Calculated properties

HSE predicts that the point defect Fe_Si in c-Si (charge +1, spin 3/2, about Cs symmetry, nucleus: Si with 4 Si at 2.32 to 2.36 Å, 3.95 Å from the atom with the most spin, mean of 2 alike) (remark: not fully relaxed; may be spin-contaminated; not a gapped ground state in this method; sensitive to the k-mesh; the isotropic part lacks core polarization) has an isotropic ²⁹Si hyperfine coupling a of -4.08 MHz and an axial ²⁹Si hyperfine coupling b (A∥ = a + 2b) of -0.64 MHz.